r2SCAN meta-GGA predicts that NaAmS₂ in R3̄m has a g(EF) of 0.57 per eV per atom. r2SCAN meta-GGA predicts that ErCuP₂ in Pnma has an absorptive part of the interband relative permittivity at 3 eV of 16 and an absorptive part of the interband relative permittivity at 5 eV of 9.2. r2SCAN meta-GGA gives MoZn₃ in Cmmm a resistivity–mean free path product along the worst axis of 39.9 ×10⁻¹⁶ Ω m². r2SCAN meta-GGA gives Sr₂NiScPO₃ in P4/nmm an average atomic basin volume of strontium from Bader analysis of 17.1 Å³, an average atomic basin volume of nickel from Bader analysis of 12.8 Å³, an average atomic basin volume of scandium from Bader analysis of 8.6 Å³, an average atomic basin volume of phosphorus from Bader analysis of 22.5 Å³ and an average atomic basin volume of oxygen from Bader analysis of 15.3 Å³. r2SCAN meta-GGA gives Ca₂TiRuO₆ in P2₁/c a closest Ti–O contact distance of 1.95 angstrom, a closest Ru–O contact distance of 1.98 angstrom and a closest Ca–O contact distance of 2.34 angstrom. r2SCAN+rVV10 shifted to the HSE06 gap predicts that (H₃O)F in Pnma has a na(589 nm) of 1.37, an index of refraction along b at a wavelength of 589 nm of 1.44 and a RI at 589 nm (along c) of 1.41. r2SCAN+U+rVV10 gives K₃AgMn₂Cl₈ in P3̄m1 a hull distance of 95 meV/atom and a crystal density of 2.59 g cm⁻³. r2SCAN meta-GGA gives YScGe₂O₇ in C2 an energy offset between the first and second valence bands of 0.10 eV.